ωB97M-V/SMD//B3LYP-D4 predicts that the aqueous cleavage of the Si-N bond of the silicon oxynitride cluster model Si(OSiH₃)₂(NH₂)-NHSiH₃ by HF with H₃PO₄ (3 further explicit waters, etchant at 1 mol/L, its parts already together, associative path) (remark: this method missed its lab check; in ωB97M-V/SMD it lies below a neighboring minimum, so is no barrier from that side) has a Gibbs energy of the sixth transition state relative to the separated reactants, H transfer, 25 °C of -44.6 kJ/mol.